Relaxed structures from a DFT study of the reaction SiH3N(CH3)2* → SiH2N(CH3)2* + H* on Ni/Si-terminated NiSi(111) precovered with 1.9 Me-amd per nm²

They can include metastable forms and reference structures, such as a clean host or a free molecule. Learned potentials proposed many of the starting structures, and made any amorphous part.

A slab (C12H27N6Ni56Si64), relaxed in rev-vdW-DF2 with the first 68 atoms held:
165
Lattice="12.7812 0 0 -2.3901 12.0786 0 0 0 25" pbc="T T F"
Si 12.391 1.375 6
Si 5.402 4.395 6
Si 11.195 7.415 6
Si 4.207 10.434 6
Ni 7.761 0.351 6.214
Ni 0.773 3.371 6.214
Ni 6.566 6.391 6.214
Ni -0.422 9.41 6.214
Si 2.795 2.331 6.349
Si 8.588 5.351 6.349
Si 1.6 8.37 6.349
Si 7.393 11.39 6.349
Si 8.068 2.721 6.425
Si 1.08 5.741 6.425
Si 6.873 8.76 6.425
Si -0.115 11.78 6.425
Ni 10.09 1.681 6.56
Ni 3.102 4.701 6.56
Ni 8.895 7.721 6.56
Ni 1.907 10.74 6.56
Si 5.46 0.657 6.774
Si 11.253 3.677 6.774
Si 4.265 6.697 6.774
Si 10.058 9.716 6.774
Ni 4.741 2.824 7.511
Ni 10.534 5.844 7.511
Ni 3.546 8.863 7.511
Ni 9.339 11.883 7.511
Ni 1.213 1.257 7.78
Ni 7.007 4.277 7.78
Ni 0.018 7.296 7.78
Ni 5.811 10.316 7.78
Si 7.483 0.404 8.517
Si 0.494 3.424 8.517
Si 6.288 6.443 8.517
Si -0.701 9.463 8.517
Ni 8.646 2.4 8.731
Ni 1.658 5.42 8.731
Ni 7.451 8.439 8.731
Ni 0.463 11.459 8.731
Si 10.668 1.36 8.866
Si 3.16 1.75 8.942
Si 3.68 4.379 8.866
Si 8.953 4.77 8.942
Si 9.473 7.399 8.866
Si 1.965 7.789 8.942
Si 2.485 10.419 8.866
Si 7.758 10.809 8.942
Ni 5.182 0.71 9.077
Ni 10.975 3.73 9.077
Ni 3.987 6.749 9.077
Ni 9.78 9.769 9.077
Si 6.345 2.706 9.291
Si -0.643 5.725 9.291
Si 5.15 8.745 9.291
Si -1.838 11.765 9.291
Ni -0.167 1.853 10.028
Ni 5.627 4.873 10.028
Ni -1.362 7.892 10.028
Ni 4.432 10.912 10.028
Ni 9.087 0.286 10.296
Ni 2.099 3.305 10.296
Ni 7.892 6.325 10.296
Ni 0.903 9.345 10.296
Si 8.368 2.453 11.033
Si 1.38 5.472 11.033
Si 7.173 8.492 11.033
Si 0.185 11.512 11.033
Ni 3.759 1.446 11.246
Ni 9.514 4.433 11.223
Ni 2.511 7.486 11.284
Ni 8.346 10.516 11.275
Si 5.742 0.372 11.417
Si 11.519 3.378 11.402
Si 4.518 6.387 11.423
Si 10.349 9.425 11.416
Si 2.836 9.851 11.435
Si 11.034 0.782 11.492
Si 4.059 3.783 11.508
Ni -0.956 5.74 11.517
Si 9.822 6.806 11.482
Ni 6.083 2.726 11.611
Ni 4.85 8.764 11.579
Ni -2.111 11.796 11.587
Si 1.492 1.687 11.68
Si 6.062 10.754 11.727
Si 7.231 4.756 11.768
Si 0.208 7.763 11.767
Ni 6.47 6.914 12.524
Ni 7.66 0.855 12.586
Ni 0.644 3.894 12.61
Ni -0.545 9.986 12.662
Ni 8.7 8.329 12.828
Ni 9.989 2.346 12.912
Ni 2.932 5.309 12.87
Ni 1.772 11.386 12.864
Si 9.179 4.381 13.616
Ni 11.529 0.37 13.747
Si 3.405 1.339 13.654
Ni 10.309 6.452 13.716
Si 2.116 7.362 13.66
Ni 3.275 9.44 13.655
Si 8.02 10.399 13.668
Ni 1.06 1.484 13.787
Ni 4.56 3.396 13.759
Si -0.424 5.528 13.772
Ni 6.844 4.723 13.946
Ni -0.201 7.723 13.949
Ni 5.673 10.509 13.87
Si 6.844 2.507 14.026
Si 4.878 5.814 14.015
Si 5.175 8.28 13.961
Si 10.592 8.824 13.956
Si 3.731 11.719 14.025
Si 11.978 2.705 14.074
Si 9.269 0.541 14.204
Si 2.227 3.464 14.189
Si 1.085 9.652 14.215
Si -1.633 11.349 14.179
Si 8.079 6.582 14.273
N 6.17 0.459 15.6
C 7.206 1.529 15.719
N 8.558 0.947 15.762
N -0.646 3.333 15.843
N 1.688 3.831 15.925
N 0.751 9.79 16.032
N -1.181 11.158 16.037
H 10.168 2.639 16.07
H 12.552 0.577 16.244
H 2.615 8.865 16.239
H 3.74 3.987 16.279
H 2.008 11.688 16.28
H 4.423 1.373 16.428
C 5.048 0.459 16.517
C 0.441 3.841 16.455
C 10.865 3.316 16.584
H 10.402 4.319 16.607
C -0.287 10.384 16.66
H 6.011 2.968 16.839
C 2.803 4.291 16.769
H 7.432 11.709 16.796
C 6.985 2.462 16.908
H 7.756 3.245 16.883
H 2.825 5.391 16.855
C 1.727 9.056 16.858
C -2.126 11.909 16.88
C 8.892 0.194 16.967
H 1.328 8.083 17.192
H 5.709 11.542 17.219
H 9.871 11.258 17.301
H 5.38 0.366 17.567
H 11.001 2.947 17.612
H 0.787 0.355 17.696
H 2.042 9.65 17.728
H 9.05 0.857 17.837
H 2.771 3.838 17.771
C 0.255 4.481 17.809
H 7.042 1.94 17.878
H -0.735 4.945 17.882
H 1.005 5.258 17.982
C -0.432 10.147 18.144
H -0.114 9.132 18.406
H -1.47 10.27 18.466
H 0.341 3.743 18.625
H 0.189 10.851 18.724
